With r2SCAN meta-GGA, we obtain for the (101) surface plane of Ta$_{2}$NbAl$_{2}$ (P4/mbm, No. 127) (12.4 Å thick film) a density of states within about 0.2 eV of the Fermi energy of 0.473 states/eV per atom. With HSE06 hybrid DFT, we obtain for MgHf$_{2}$C (R$\bar{3}$m, No. 166) a density of states within about 0.2 eV of the Fermi energy of 0.358 states/eV per atom and a mean Fermi speed of 4.526 10⁵ m/s. Calculations on YScGe$_{2}$ (Pmc2$_{1}$, No. 26) with r2SCAN meta-GGA yield a density of states within about 0.2 eV of the Fermi energy of 0.437 states/eV per atom. Calculations on the (10$\bar{1}$0) surface plane of HfNb$_{2}$C$_{3}$ (P$\bar{3}$m1, No. 164) (11.0 Å thick film) with HSE06 hybrid DFT yield a density of states within about 0.2 eV of the Fermi energy of 0.198 states/eV per atom. With SOGGA, we obtain for the (110) surface of Y3RhPd2InSn2 (Amm2) (7.1 Å film) a density of states within about 0.2 eV of the Fermi energy of 0.545 states/eV per atom. Calculations on the (11-20) surface of WCr3Al2C2 (P3m1) (7.2 Å film) with HSE06 hybrid DFT yield a density of states within about 0.2 eV of the Fermi energy of 0.189 states/eV per atom, a spin polarisation near the Fermi level of -0.38 % and a largest on-site spin moment of 2.658 Bohr magnetons. Calculations on the (10$\bar{1}$0) surface plane of FeAl$_{6}$Ge$_{2}$ (P$\bar{6}$2m, No. 189) (5.8 Å thick film) with WC yield a density of states within about 0.2 eV of the Fermi energy of 0.357 states/eV per atom. Calculations on the (11$\bar{2}$0) surface plane of Nb$_{4}$InC$_{2}$Se (P$\bar{6}$m2, No. 187) (8.1 Å thick film) with GGA-PBEsol yield a density of states within about 0.2 eV of the Fermi energy of 0.579 states/eV per atom.